* orthorhombic PtPdRb2O4 [Amm2], -1.2% (100) biaxial strain: OFR2 calculated band gap 0.0 eV
* tetragonal CuPdHf [I4mm], -1.5% (110) biaxial strain, out-of-plane dimension fixed: r²SCAN+D3(BJ)-ATM density of electronic states g(E) within roughly 0.2 eV on either side of the Fermi level 0.354 states/eV per atom, mean magnitude of the group velocity on the Fermi surface 5.381 10⁵ m/s, energy relative to the unstrained structure 9.987 meV/atom, mean in-plane stress (negative in compression) -7.021 GPa
* monoclinic Mo2Y5O12 [C2/m], under uniaxial strain of +3% in the [100] direction: HSE06 magnetic moment per atom 0.1 μ_B/atom
* CuCoP2O7 [C2], at 4 GPa: PBEsol lattice parameter a 6.448 Å, unit-cell edge length b 8.123 Å, c 4.460 Å, crystal density 4.344 g/cm^3, nearest-neighbor distance averaged over all atoms 1.612 Å, smallest first-neighbour distance of cobalt 1.945 Å
* Cs2Rh2NiS4 [Cmcm]: r2SCAN crystal density 4.746 g/cm^3, nearest-neighbor distance averaged over all atoms 2.538 Å, lattice parameter a 14.91 Å, unit-cell edge length b 10.28 Å, c 6.009 Å
* monoclinic niobium diphosphide [C2/m]: r2SCAN smallest first-neighbour distance of phosphorus 2.199 Å, longest P bond length in the first coordination shell 2.897 Å
* Zn3Hg2SeTe4 [R3m]: SCAN+rVV10 (remark: doubtful: it includes the strain energy of another functional's geometry) E_f -0.3 eV atom⁻¹
* HfWS4 [C2/m], on the lattice of HfTiS4: r²SCAN+D3(BJ) nearest-neighbor distance averaged over all atoms 2.466 Å, ⟨dNN⟩ (W site, 6-fold coordination) 2.456 Å